formula, system, theory, remark, log10[uptake rate on Mo(110) / uptake rate on Si₃N₄] at 150 °C, log10[uptake rate on Mo(110) / uptake rate on Si₃N₄] at 250 °C, log10[uptake rate on Mo(110) / uptake rate on Si₃N₄] at 350 °C
bare Mo(110) versus amorphous Si3N4 with 4.3 NH2 and 4.3 NH per nm², "initial uptake of tricarbonyl(cycloheptatriene)molybdenum after the inhibitor pyridine (100 Pa; a layer with a one-molecule gap in each cell wherever it stays), precursor at 10 Pa", transition-state theory on optB88-vdW//r2SCAN+rVV10 (no better than guessing on published processes), "r2SCAN+rVV10 missed its lab check on sticking probabilities; first steps on ideal surfaces, not a film's selectivity; one patch of a glass that a learned potential made; the slab has a lower form; this approach missed its lab check on selectivity; uptake on Mo(110) is rough", -3.8, -3.4, -3.1